A 2D form of AlSe (aluminium monoselenide) (in-plane strain: +1%, biaxial) was studied in PBEsol, where its E_vac − E_VBM equals 5.9 eV.